Simulation summary

When La8Sb4AsTe3 (space group R-3m) is calculated with r2SCAN+rVV10, the N(EF) including spin-orbit coupling is 0.40 per eV per atom.
We ran r2SCAN+rVV10 on C₉H₁₀F₆O₅ (space group P2₁, #4) and found that its energy spacing of the two uppermost valence bands is 0.00 eV.
When CsRbZrO₃ (space group C2/c, #15) is calculated with r²SCAN, the theoretical direct band gap is 4.10 eV.
We ran r2SCAN shifted to the HSE06 gap with spin–orbit coupling on PaOSeCl (space group R3m) and found that its theoretical absorption onset energy minus bandgap is 0.27 eV, its photon energy hν at the 10 per micron onset of direct absorption is 2.32 eV, its direct-transition absorption coefficient α(589 nm) is 1.9 per μm and its η_max of an ideal 0.5 μm thick solar cell (direct transitions only) is 17.3 %.
We ran r2SCAN+rVV10 on Sr₄P₂O (space group Cmce, #64) and found that its number of 3p electrons per phosphorus atom in filled states is 4.9, its VBM-referenced center of mass of the occupied P 3p partial DOS is -0.89 eV, its number of 2p electrons per oxygen atom in filled states is 5.4 and its VBM-referenced center of mass of the occupied O 2p partial DOS is -3.00 eV.
When Ti2TaPt (space group Ama2) is calculated with r²SCAN, the elastic stiffness C11 is 348 GPa, the elastic stiffness C12 is 110 GPa, the elastic stiffness C13 is 109 GPa, the elastic stiffness C22 is 320 GPa, the elastic stiffness C23 is 159 GPa and the elastic stiffness C33 is 320 GPa.
We ran r²SCAN on LiTl(CO₃)₂ (space group R3̄, #148) and found that its electric field gradient Vzz at C is 2.91 ×10²¹ V/m², its asymmetry parameter of the electric field gradient at C is 0.00, its electric field gradient Vzz at O is 11.8 ×10²¹ V/m², its asymmetry parameter of the electric field gradient at O is 0.90, its absolute value of the nuclear quadrupole coupling constant of oxygen is 7.30 MHz and its highest O NQR frequency is 1.96 MHz.
When Ca₂PuZrN₄ (space group P2/m, #10) is calculated with r2SCAN shifted to the HSE06 gap, the static refractive index n(0) is 2.96, the high-frequency dielectric constant ε∞ is 8.78, the index of refraction n for 589 nm light is 2.78, the optical birefringence (λ → ∞) is 0.573, the Δn at 589 nm is 0.067 and the photon energy hν at the 1 per micron onset of direct absorption is 1.54 eV.
When Y2TiAl3 (space group R-3m) is calculated with r²SCAN, the total magnetic moment per atom is 0.0 μB per atom.
When double perovskite Ba₂LuNbO₆ is calculated with HSE06, the theoretical direct band gap is 4.53 eV, the theoretical electronic band gap Eg with SOC included is 4.50 eV and the theoretical direct gap Eg,dir with spin-orbit coupling included is 4.50 eV.
We ran r²SCAN on Ba₂Pt₈Ge (space group Amm2, #38) and found that its L* is 80, its color coordinate a* is 0.00, its b* coordinate in CIELAB colour space is 3 and its C*ab is 3.
When Mg₃HfZn₄ (space group I4/mmm, #139) is calculated with r²SCAN, the Hf 5d contribution to N(EF) in states per eV per Hf atom is 1.15 and the Zn 3d contribution to N(EF) in states per eV per Zn atom is 0.010.